Computed values

the gas-phase reaction Ru(cymene)(chd) + OH → Ru(cyclo[C(CH(CH$_2$)(CH$_3$))CHCHC(CH$_3$)CHCH])(chd) + H$_2$O (chd: 1,3-cyclohexadiene, cymene: p-cymene) was studied in PBE0-D3(BJ)//ωB97X-D3(BJ) (remark: the same calculation in ωB97M-V missed its lab check on transition metals' reaction enthalpies), where its H(products) − H(reactants) at 298 K equals -69.9 kJ mol⁻¹. Within B3LYP-D4/C-PCM, the third transition state in the aqueous cleavage of the Si-O bond of SiF3-OSiH3 (a cluster model of SiO2) by HF2⁻ (2 further explicit waters, etchant at 1 mol/L, associative path; at this point: 2 H transfers) is found to have a length of the Si–O bond to the leaving group of 1.738 Å and a magnitude of the imaginary frequency ν‡ of 229 1/cm. Within B2GP-PLYP-D3(BJ)//ωB97X-D3(BJ), the gas-phase dissociation Ge(MeCp)2 → Ge(MeCp) + MeCp (remark: not checked against measurements) is found to have a D_0 of 2.85 eV. The He$_{\mathrm{i}}$ defect in CTi in #225 (He takes a site of C and pushes that atom out, under 1 bar of He, if no compound forms) was studied in r2SCAN+rVV10 on rescaled r2SCAN geometries (remark: not checked against measurements), where its log10 of the equilibrium concentration of dissolved He in atoms per host atom at 100 °C equals -73.2, its log10 of the equilibrium concentration of dissolved He in atoms per host atom at 400 °C equals -42.7 and its log10 of the equilibrium concentration of dissolved He in atoms per host atom at 800 °C equals -28.5. Within HSE06 on r2SCAN geometries, 4H-SiC (P63mc) with Pb on 1.56% of the Si sites (7.6×10²⁰ cm⁻³) (periodic array of neutral dopants, site beside 4 C (hexagonal), at the undoped r2SCAN lattice, site symmetry 3m, no spin-orbit coupling) (remark: not checked against measurements; another form is close in energy, and other methods may prefer it) is found to have a doping-induced shift of the lowest level of the split conduction band edge of -0.017 eV, a spectral weight of the lowest level of the split conduction band edge of 29 %, a ΔE$_C$ on doping, 2nd-lowest sublevel of the split edge of 0.025 eV and a fraction of conduction-band-edge spectral weight in the second lowest of the split levels of 62 %. Within HSE06-D3(BJ)//r2SCAN+rVV10, the ligand transfer F* + Al(CH3)3 → CH3* + AlF(CH3)2, which hands CH3 to a top Al atom (originally bonded to 2 O and 2 F; already with 1 CH3 in place of as many F) on α-Al$_2$O$_3$(0001) slab with a fluorinated surface holding 10.2 F per nm² (1.37 nm² cell) (remark: r2SCAN+rVV10 missed its lab check on barriers; a higher saddle may lie on the way; a lower path may exist; a more strongly bound state lies off this path; the ligand ends on another atom; the saddle may be that of another motion; the starting surface has a lower form) is found to have a highest overall barrier between any state and a later state, with the desorption step counted of 0.96 eV. A Zn atom (bonded to 5 O at 2.02 to 2.33 Å) in a-In–Ga–Zn–O with cation ratio In:Ga:Zn = 2:3:1 (defect-free, quenched sample 6) was studied in LAK on r2SCAN geometries (remark: such values missed their lab check; a learned potential made the glass), where its ⁶⁷Zn quadrupole coupling constant (C_Q) equals 15.7 MHz. interstitial H near the interfaces of the ZrO$_2$/SiO$_2$/Si(001) structure (0.7 Å into the amorphous SiO2 from interface 2, the first interface of SiO2 with ZrO2, bonded to 1 O at charge +1, bonded to 1 Si at charge -1, Fermi level at the VBM of Si, against H2 molecules) was studied in HSE06 hybrid DFT (remark: one site in one model; includes a wider rearrangement of the stack; its depth differs with its charge; not checked against measurements), where its formation energy, charge state -1 equals 0.25 eV. Within r2SCAN+rVV10, an adsorbed Pd monomer at a type-B step (triangular microfacet) on Al(111) (remark: this method missed its lab check on barriers; the adatom is metastable, as it's lower once it enters or rearranges the surface) is found to have an upper-terrace surface diffusion activation energy, hop mechanism of 0.055 eV, an E$_a$ for hopping along the step foot of 0.621 eV, a downhill hopping barrier across the step, from the upper edge of 0.648 eV, an Ehrlich–Schwoebel barrier for hopping (step-descent saddle energy minus terrace saddle energy) of 0.536 eV, an E$_a$ for step descent by exchange (initial state at the upper step edge) of 0.060 eV and a ΔE$_{ES}$ for the exchange mechanism, E$_{TS}$(descent) − E$_{TS}$(terrace) of -0.053 eV. An O atom (neighbours Ga at 1.85 Å (which has 4 O), Ga at 1.92 Å (4 O), In at 2.11 Å (5 O); 2.26 Å from the defect) at an O vacancy (charge +2; the missing O was bonded to 1 In and 2 Ga; nearest metals Ga at 2.0 Å, Ga at 2.3 Å, In at 2.5 Å, Ga at 2.9 Å and Ga at 3.1 Å) in amorphous In-Ga oxide (In:Ga = 1:2) was studied in r2SCAN with a full core hole (remark: such values missed their lab check; a learned potential made the glass), where its shift in the O K-edge absorption threshold with respect to the same atom without the defect equals 0.27 eV and its O K-edge absorption centroid shift relative to the same atom without the defect equals -0.62 eV. The band of the wag of NH2 bonded to Hf (one mode per cell) at the reacting site after the step O-HfBr3* + NH3 → O-HfBr2(NH2)* + HBr (earlier: HfBr4 binds at O-H and loses Br as HBr) on Q³ α-cristobalite SiO$_2$(101) surface (4.9 SiOH nm⁻²) (1.6 nm² cell) was studied in DFT (PBEsol) (remark: not checked against measurements; another conformer than in r2SCAN+rVV10; the product may have lower forms; less sure, as it couples to atoms that were held), where its out-of-plane IR intensity per cell equals 22 km/mol. Within HSE06-D3(BJ)//r2SCAN+rVV10, the etch step (*Si)SiF3 + HCl(g) → *SiH + SiClF3(g) (HCl breaking the last Si-Si back bond; once the site has reacted with 2 HF) on Si(110), with one H on each top Si atom (1.25 nm² cell) (remark: its k-points omit Γ, so the gap may be too wide; may include the relief of strain in an etched pit) is found to have a calculated thin-slab E$_{gap}$ incl. surface states after reaction and desorption of any volatile product of 2.55 eV, a vacuum-aligned highest occupied level of the product slab, free of gaseous products of -5.59 eV and a slab LUMO energy vs. vacuum after reaction, with any gas-phase product removed of -3.03 eV. Within one-shot HSE06 on r2SCAN+rVV10 orbitals and geometries, an m-HfO$_2$ ($\bar{1}$11) slab in vacuum (P21/c, 6 cation layers) (with 2 H2O taken up on each face, doped with 2 Y for Hf and 1 O vacancy per 44 Å² cell, dopants in the middle layers) (remark: not checked against measurements; sensitive to the arrangement of H; the k-mesh can miss a band edge) is found to have an ionisation potential referenced to the higher of the two faces' vacuum levels of 7.32 eV, an E$_{vac}$ − E$_{VBM}$ at the surface with the lower E$_{vac}$ of 6.82 eV, a depth of the conduction band minimum below the higher of the two surface vacuum levels of 2.18 eV, an electron affinity of the surface with the lower vacuum level of 1.68 eV and a calculated E$_g$ (counting any surface states) of 5.13 eV. pseudomorphic Mg on clean cubic TaN(100) was studied in rev-vdW-DF2 (remark: the same calculation in r2SCAN+rVV10 missed its lab check on wetting; depends on the slab's thickness, as the crystal is unstable; a layer relaxed to another structure in this method; includes a change of the substrate itself; a soft, vacancy-free slab, unlike the real crystal), where its incremental formation energy per atom of layer 2 vs. unstrained bulk metal equals 0.11 eV. Within PBE0-D3(BJ)//ωB97X-D3(BJ), the gas-phase dissociative electron attachment e⁻ + SiMe3(hfac) → SiMe2(hfac)⁻ + CH3 (hfac: hexafluoroacetylacetonato) (remark: not checked against measurements) is found to have a thermochemical reaction threshold ΔE(0 K) of -0.20 eV. Within rev-vdW-DF2, SiH$_4$* decomposition to SiH$_3$* and H* on the (110) face of molybdenum carrying 1.7 acetylacetonate groups per square nanometer (1.75 nm² cell, acac: acetylacetonate) (remark: this method missed its lab check on clean surfaces' barriers; the layer rearranges into a higher form than its reference, and a lower one may exist; an adsorbed state may be short-lived; it may split as it lands; the search may have missed a lower arrangement of the layer; no saddle, as the path falls straight to the products; the top lies below the separated reactants or products) is found to have a proposed-path barrier height above the adsorbed initial state of -0.04 eV. The removal of one surface atom as WO2Cl2(g) on initially bare WO$_3$(001) (monoclinic phase), 5.5 O/nm² exchanged, 2 Cl in for every O out (1.08 nm² cell) was studied in r2SCAN+rVV10 (remark: not checked against measurements; a rebuilt layer, which a real surface needn't reach; an upper bound), where its E$_{rem}$, lowest value among the sites found, any ligands sourced from the surface equals 2.99 eV. The Sc$_{\mathrm{Hf}}$-Y$_{\mathrm{Zr}}$ associate in ordered Hf$_{0.5}$Zr$_{0.5}$O$_2$ in #7 (polar orthorhombic phase, Hf and Zr in alternate (001) planes, charge -1, spin 1/2, about C1 symmetry, nucleus: O with 2 Hf at 2.04 to 2.24 Å and 1 Zr at 2.18 Å, 2.45 Å from the atom with the most spin) was studied in PBEsol on HSE06 geometries (remark: this charge is never the stable one), where its ¹⁷O isotropic hyperfine coupling constant equals -17.6 MHz, its anisotropic ¹⁷O hyperfine coupling constant b (A∥ = a + 2b) equals -31.5 MHz, its C$_Q$(¹⁷O) equals -2.87 MHz and its spin density integrated over the atom's Voronoi cell equals 0.202 electrons. CH$_3$ adsorbed on Si-terminated IrSi(011) (b < a < c) precovered with 19.1 Ir nm⁻² (1.57 nm² cell) was studied in RPBE//rev-vdW-DF2 (remark: the same calculation in rev-vdW-DF2 missed its lab check on clean surfaces; an adsorbed state may be short-lived), where its adsorption energy, with more negative values meaning stronger binding equals -2.23 eV and its coverage-induced change in adsorption energy from the clean surface (positive if weaker) equals 0.07 eV. BaSnO3 in Pm-3m (cubic perovskite structure, in tension along [111], other stresses relaxed) was studied in r2SCAN meta-GGA (remark: past the first instability in r2SCAN), where its minimum Ba–O distance at maximum stress among atoms that are neighbors in the unstrained crystal equals 2.8 Å, its length of the longest original Ba–O bond at the stress maximum equals 3.60 Å, its minimum Sn–O distance at maximum stress among atoms that are neighbors in the unstrained crystal equals 2.28 Å and its length of the longest original Sn–O bond at the stress maximum equals 2.28 Å. an O vacancy holding one H in amorphous In-Ti oxide (In:Ti = 5:1) (mean over 3 sites with 3 In around the site) was studied in HSE06 hybrid DFT (remark: a learned potential made the glass; not checked against measurements; in r2SCAN it would probably ionise first at some sites), where its easiest single-hop barrier for conversion of metal-bound hydrogen to hydroxyl, charge state +1 equals 1.16 eV. an O vacancy with added S near the interface of amorphous HfO2 on amorphous SiO2 (0.3 Å into the amorphous HfO2 from interface 1) was studied in r2SCAN meta-GGA (remark: one site in one model; shallow levels aren't counted; includes a wider rearrangement of the stack; a charge that is stable in HSE06 wasn't tried in r2SCAN), where its equilibrium charge state for E$_F$ = E$_{VBM}$ of a-HfO$_2$ equals 3 e and its most stable charge state when E$_F$ lies at the CBM of a-HfO$_2$ equals -1 e. Within LAK on r2SCAN geometries, Nb_Mg-doped MgZnO$_2$ (Pmc2_1, 3.12% of Mg sites, 6.6×10^20 cm^-3) (ordered alloy, periodic array of neutral dopants, at the undoped r2SCAN lattice, no spin-orbit coupling) (remark: not checked against measurements) is found to have a rigid-band E$_F$ − E$_{CBM}$ of the pure host at equal electron concentration of 0.740 eV and a density of states at E$_F$ with the host bands unperturbed and E$_F$ shifted to give the same electron concentration of 1.6e+21 per eV per cm³. The Fe$_{\mathrm{Ga}}$-V$_{\mathrm{N}}$ associate in wurtzite GaN in #186 (net spin 5 μB at charge +1 and 4 μB at charge 0) was studied in HSE06 hybrid DFT (remark: from an extrapolated curve; such barriers missed their lab check, and real ones can be far lower), where its classical barrier for electron capture at charge state +1 (configuration-coordinate diagram) equals 0.75 eV. An O atom (neighbours Ga at 1.89 Å (which has 5 O), Ga at 1.90 Å (4 O), Ga at 1.99 Å (5 O), Ga at 2.10 Å (4 O); 3.97 Å from the defect) at an O vacancy holding one H (charge -1; as H on metal; the missing O was bonded to 3 Ga; nearest metals Ga at 1.6 Å, Ga at 1.9 Å, Ga at 2.1 Å, Ga at 3.2 Å and Ga at 3.4 Å) in amorphous form of Ga$_2$O$_3$ was studied in LAK on r2SCAN geometries (remark: such values missed their lab check; a learned potential made the glass; metals trap two of the electrons), where its ¹⁷O quadrupolar coupling constant C_Q equals 2.76 MHz and its EFG tensor asymmetry equals 0.41. an adlayer of cod on Al/Cu-terminated η2-CuAl(001) (axes b < c < a) (1.23 nm² cell, cod: 1,5-cyclooctadiene) was studied in r2SCAN+rVV10//rev-vdW-DF2 (remark: not checked against measurements), where its average binding energy per adsorbate at 0.8 per nm², with negative meaning bound equals -1.36 eV, its average binding energy per adsorbate at 1.6 per nm², with negative meaning bound equals -1.35 eV and its average binding energy per adsorbate at 2.4 per nm², with negative meaning bound equals -1.27 eV. Within LAK on r2SCAN geometries, an O atom (bonded to 3 In at 2.04 to 2.17 Å) in amorphous In-Ga-O with In:Ga = 2:1 (defect-free, quenched sample 7) (remark: such values missed their lab check; a learned potential made the glass) is found to have a ¹⁷O quadrupolar coupling constant C_Q of 4.33 MHz. Within HSE06 hybrid DFT, the W$_{\mathrm{Hf}}$-H$_{\mathrm{i}}$ associate in monoclinic HfO$_2$ (net spin 0 μB at charge +3 and 1 μB at charge +2) (remark: the pair isn't bound at some charges; such energies were too low in their lab check) is found to have a vertical photoluminescence energy for electron capture at charge +3 of 2.16 eV and a vertical photoionisation energy for electron release from charge state +2 of 4.00 eV. Within RPBE on r2SCAN geometries, the Co$_{\mathrm{Au}}$ defect in Al$_2$Au in #225 (remark: not checked against measurements) is found to have a Co impurity formation energy, referenced to bulk Co and bulk Au of 0.10 eV. Within BEEF-vdW on rev-vdW-DF2 geometries, an ordered monolayer of the thiol C2H6S (R-SH → RS* + H*, R = ethyl, H* on a surface anion) on clean rutile TiO$_2$ (110) surface (remark: not checked against measurements; sensitive to the slab's thickness; a small difference, which magnifies errors; at one density or more, protons moved, so the layer isn't quite the equation's product) is found to have a reaction energy ΔE$_r$ per molecule inserted into the monolayer (from 2.61 to 3.49 molecules/nm², negative if downhill) of -0.3 eV. NaCl-type GaN with 4.17% Be and 4.17% Ti substitution on the cation sublattice (stress-free, one quasi-random Ga44Be2Ti2N48 cell) was studied in r2SCAN meta-GGA (remark: the same calculation in r2SCAN+rVV10 missed its lab check), where its ΔE vs. wurtzite (B4) equals 875.2 meV per formula unit. An O atom (neighbours Ga at 2.11 Å (which has 5 O), In at 2.16 Å (5 O), In at 2.18 Å (5 O), In at 2.20 Å (6 O); 3.09 Å from the defect) at an O vacancy (charge +2; the missing O was bonded to 1 Ga and 2 Zn; nearest metals Zn at 2.1 Å, Ga at 2.1 Å, Zn at 2.9 Å, In at 2.9 Å and Ga at 3.1 Å) in amorphous InGaZnO$_4$ quenched at 3 K/ps was studied in HSE06 ΔSCF on r2SCAN geometries (remark: not checked against measurements; a learned potential made the glass; includes a lasting rearrangement of the glass; without the cell's charged background, about 0.2 eV higher per unit of positive charge), where its ΔE$_B$(O 1s) with respect to the pristine-film O average equals -0.42 eV.